DFT results

ordered K₀.₅Rb₀.₅MgAgTe₂ [C222] was studied in WC (remark: doubtful: it includes the strain energy of another functional's geometry), where its energy of mixing ΔE_mix (reference states: RbMgAgTe₂ and KMgAgTe₂, both in space group I4̄m2) equals 0.564 meV atom⁻¹.

Zr₄CN₃ [R3̄m] (+4.5% [0001]/[11̄00] shear strain) was studied in r2SCAN+SOC, where its density of states within about 0.2 eV of the Fermi energy equals 0.289 states/eV per atom.

chalcostibite copper antimony disulphide (uniaxial strain ∥ [001]: +0.5%) was studied in GW (G0W0@r2SCAN), where its computed energy gap equals 1.2 eV. When CuSbS2 (Pnma) is measured, the band gap is 1.5 eV (direct, p-type).

Within DFT (PBEsol), Cs2AgRhCl6 [Fm-3m] is found to have a second-order elastic constant C44 of 15.33 GPa, a Poisson's ratio (Hill) of 0.325, a longitudinal wave velocity of the polycrystalline aggregate of 3.555 km/s, a transverse wave speed cT in a polycrystalline solid of 1.811 km/s and a Debye temperature from elastic constants of 206.3 K.

SrCaGe [F-43m] (on the lattice of SrCaSi) was studied in r2SCAN meta-GGA, where its average nearest-neighbour interatomic distance equals 3.208 Å and its mean distance d_avg of the 8 nearest atoms from the Ge site equals 3.208 Å.

RbZnSb [P6̄m2] was studied in DFT (PBEsol), where its atomic volume equals 33 Å^3/atom.

VNi6Cd [P4/mmm] was studied in r2SCAN meta-GGA, where its E_form equals -0.1 eV per atom.

Within HSE06 hybrid DFT, Na₄AuIBrCl [P2/m] is found to have a computed energy gap of 2.9 eV.

Within SevenNet-l3i5 (machine-learned potential), YGa4BN6 [P3m1] is found to have a min. optical phonon freq. at Γ (imag. as negative) of -173.4 cm^-1.

Ga3NPAs [P3m1] was studied in DFT (PBEsol) (remark: doubtful), where its room-temperature resistivity equals 88 micro-ohm cm.

Within rev-vdW-DF2, ordered Ga₀.₅Al₀.₅As₀.₇₅Sb₀.₂₅ [C2] is found to have an E_form of -0.3 eV per atom.

MgAgZn [I4mm] was studied in HSE06 hybrid DFT, where its computed energy gap equals 0.0 eV.